{"compound": "tetragonal AgLaSi", "space_group": "I4_1md, no. 109", "method": "r2SCAN", "lattice constant a [Å]": 4.323, "lattice constant c [Å]": 15.31, "density [g/cm³]": 6.379, "mean distance to the nearest neighbour [Å]": 2.775}
{"compound": "AlPSSe3", "space_group": "P1", "method": "MACE-MPA-0+D3(BJ) (machine-learned potential)", "remark": "without LO-TO splitting", "highest zone-center phonon [cm-1]": 458}
{"compound": "orthorhombic CoLaSi2", "space_group": "Cmcm, no. 63", "method": "HSE06", "magnetic moment [μB/atom]": 0.42}
{"compound": "L21 GaNi2Ti", "method": "r2SCAN", "density of states within about 0.2 eV of the Fermi level [states/eV per atom]": 0.795, "mean Fermi velocity [10⁵ m/s]": 2.904}
{"compound": "trigonal GaSiO3", "space_group": "P-31m, no. 162", "method": "PBEsol", "elastic Debye temperature [K]": 613.5}
{"compound": "Cd2MnICl5", "space_group": "Cm", "method": "optB86b-vdW", "theoretical band gap [eV]": 1.73}
{"compound": "orthorhombic Al4Ni2ScLa", "space_group": "Amm2, no. 38", "method": "PBEsol", "bulk modulus [GPa]": 90}
{"compound": "Mg6IrRh2", "space_group": "P-3m1", "method": "BEEF-vdW", "formation energy [eV/atom]": -0.35}
{"compound": "monoclinic ordered Zn2Sn0.5Ge0.5O4", "space_group": "C2/m, no. 12", "method": "MACE-MPA-0 (machine-learned potential)", "transverse speed of sound in a polycrystal [km/s]": 2.847, "elastic Debye temperature [K]": 421.0}
{"compound": "orthorhombic GaAu", "space_group": "Pnma, no. 62", "method": "rMS-RPBEl", "remark": "doubtful", "density of states within about 0.2 eV of the Fermi level [states/eV per atom]": 0.219}
{"compound": "hexagonal HfScN", "space_group": "P-6m2, no. 187", "method": "HSE06", "bulk modulus [GPa]": 138}
{"compound": "ZnNi2Sb", "space_group": "Fm-3m", "method": "SevenNet-0 (machine-learned potential)", "volume [Å³/atom]": 14.3}